Simulation summary

SevenNet-l3i5 (machine-learned potential) predicts that the V_Ag[0] defect (next to 1 O and 1 S) in monoclinic Ag₂In₂SO₃ (No. 6) (vs. pure elements, 32 atoms/cell) has a defect formation energy of 0.10 eV.
PBEsol+D3(BJ) gives tetragonal MgAg₂I₄ (No. 121) a Debye temperature derived from elastic moduli of 100.1 K.